Computed values

Q: What does r2SCAN+rVV10 give for triclinic C10H8CoN8O2 (P-1)?
A: The hole effective mass mh* at 2° to the [011] axis is 2.1 mₑ and the hole effective mass mh* at 8° to the [01−1] axis is 12 mₑ.

Task: estimate the r2SCAN+rVV10 result for trigonal Cl6Fr2Np (P-3m1).
Answer: net magnetization 0.00 μ_B/atom

Q: What does r2SCAN+rVV10 give for rhombohedral Cs2NaBiCl6 (cesium sodium bismuth chloride) (R-3)?
A: The basal-plane hole effective mass is 3.1 mₑ and the mh* along c is 2.8 mₑ.

Task: estimate the r2SCAN result for tetragonal NbRuTa2 (P4/mmm) (remark: metallic, and in good metals electrons carry most of the heat).
Answer: Pugh's ratio B/G 2.37, compressional wave velocity 5.12 km/s, transverse wave speed cT 2.66 km/s, Debye sound velocity vD 2.98 km/s, Debye temperature TD 347 K and minimum lattice thermal conductivity 0.89 W/(m·K)

Q: What does r2SCAN give for Sc2Co2In (Cmmm)?
A: The V/N is 17.6 Å3/atom.

Q: What does r2SCAN give for tetragonal CoGa3GeY (I4mm)?
A: The optical reflectivity R at 450 nm is 53 %, the optical reflectivity R at 550 nm is 53 %, the optical reflectivity R at 633 nm is 55 % and the optical reflectivity R at 650 nm is 54 %.

Q: What does r2SCAN give for orthorhombic Ag3F8Se (C222)?
A: The calculated density is 4.37 g cm⁻³.

Task: estimate the r2SCAN+rVV10 result for orthorhombic NiC6N2H4Br2 (Pmc2_1).
Answer: in-plane mh* 0.77 mₑ, valence band DOS mass 4.1 mₑ, 300 K effective density of valence-band states NV 2.1e+20 cm⁻³, splitting between the top valence band and the next same-spin band 0.00 eV and energy separation between the spin-up and spin-down valence-band maxima 0.52 eV

Task: estimate the r2SCAN+U result for monoclinic Au2CoInO6 (C2/c).
Answer: V/N 11.4 Å3/atom

Q: What does r2SCAN+rVV10 give for hexagonal NbTe2 (niobium ditelluride) (P6_3/mmc)?
A: The average partial charge on niobium by Bader partitioning is 1.22 e and the average partial charge on tellurium by Bader partitioning is -0.61 e.

Task: estimate the r2SCAN result for orthorhombic CoNi6V (Amm2).
Answer: saturation magnetic polarisation Js 0.43 T and P(EF) -72 %

Q: What does r2SCAN give for tetragonal Ga2Li2NiPdTi2 (P-4m2)?
A: The E_above_hull is 5 meV atom⁻¹, the E_coh per atom is 3.92 eV/atom and the calculated density is 6.44 g cm⁻³.

Q: What does r2SCAN+rVV10 give for tetragonal Cu3La4Sb8 (P-4m2)?
A: The ε1 at 633 nm is 5.0 and the Im(ε) at 633 nm is 12.

Q: What does r2SCAN+rVV10 give for tetragonal CaNSnSr2 (P4/mmm)?
A: The magnitude of CQ(Ca) is 10.5 MHz, the Ca NQR frequency ν_NQR (highest line) is 2.24 MHz, the Vzz at the Sn nucleus is 13.6 ×10²¹ V/m², the Sn-site field-gradient asymmetry parameter is 0.00, the Vzz at the N nucleus is -0.86 ×10²¹ V/m² and the N-site field-gradient asymmetry parameter is 0.00.

Q: What does r2SCAN give for tetragonal AgOY (P4/nmm)?
A: The width of the photon-energy range with hyperbolic dispersion is 1.06 eV and the avg. Im ε_inter for λ from 800 to 2500 nm is 32.

Task: estimate the r2SCAN result for orthorhombic Gd2Pt (Pnma).
Answer: μ_Pt -0.05 Bohr magnetons

Task: estimate the r2SCAN result for ScPt3Ga2 (P63/mmc).
Answer: Fermi-level DOS projected onto Sc 3d orbitals (per eV per Sc atom) 0.46, Fermi-level DOS projected onto Pt 5d orbitals (per eV per Pt atom) 0.19, Fermi-level DOS projected onto Ga 4s orbitals (per eV per Ga atom) 0.040 and Fermi-level DOS projected onto Ga 4p orbitals (per eV per Ga atom) 0.19

Task: estimate the r2SCAN result for monoclinic Ba2CuNi4Si4 (C2/m).
Answer: unscreened free-carrier plasma energy ħω_p 3.48 eV, smallest eigenvalue of the unscreened plasma frequency tensor 2.10 eV, lowest plasmon energy ħω_pl 12.32 eV, LSPR quality factor −ε′/ε″ (λ = 633 nm) 0.18, αs (opaque sample) 46 % and luminous transmittance of a 10 nm thick film 40 %

Task: estimate the r2SCAN result for monoclinic Na2O6SnTe (P2_1/c).
Answer: rate of change of the band gap with pressure 70.8 meV/GPa, computed band-gap deformation potential dE_g/d ln V -10.0 eV, computed volume deformation potential of the minimum direct band gap -10.0 eV and bulk modulus 142 GPa

Q: What does r2SCAN give for rhombohedral Ca3Mg2Ni7 (R-3m)?
A: The ε″ (interband, 3 eV) is 10 and the ε″ (interband, 5 eV) is 3.4.

Task: estimate the r2SCAN result for monoclinic NiPPt (P2_1/m).
Answer: V/N 13.6 Å3/atom

Q: What does r2SCAN give for La3PdIn5 (P-62m)?
A: The volume-normalised absorption cross-section of a small spherical particle in water over 400–700 nm is 16 μm²/μm³ and the volume-normalised absorption cross-section of a small spherical particle in water over 700–1350 nm is 3.9 μm²/μm³.

Q: What does r2SCAN give for monoclinic FeGa3Zr3 (C2/m)?
A: The V/N is 18.1 Å3/atom.

Q: What does r2SCAN give for orthorhombic As2CaNi5 (Immm)?
A: The V/N is 13.9 Å3/atom.